First-principles data

Crystal; System; Method; Remark; Result
amorphous InGaZnO4 generated with a cooling rate of 270 K/ps; "O atom (bonded to 2 In and 2 Zn; 3.86 Å from the defect) at interstitial H (charge -1; as H on metal; nearest metals In at 1.8 Å, In at 2.8 Å, Zn at 3.1 Å, Ga at 3.1 Å and Zn at 3.3 Å)"; r²SCAN; "such values missed their lab check; a learned potential made the glass; usually not the lowest form at this charge"; "electric quadrupole coupling constant C_Q of the O-17 nucleus 2.98 MHz; quadrupole asymmetry parameter η 0.79"
α-cristobalite SiO2(101) with single silanols (one OH per surface Si) at 4.9 per nm²; "reaction O-H* + Ru(EtCp)(dmpd) → O-Ru(EtCp)* + Hdmpd (first ligand exchange; dmpd = 2,4-dimethylpentadienyl), 1.63 nm² cell"; rev-vdW-DF2//r2SCAN+rVV10; not checked against measurements; "energy of adsorption before reaction, with negative values for bound states -0.89 eV; reaction energy ΔE, separated reactants → separated products 1.45 eV; reaction energy at the most stable site found, from separated reactants to separated products 1.10 eV; energy change from separated reactants to products still adsorbed on the surface -0.41 eV; energy needed to release the adsorbed product into the gas phase 1.86 eV"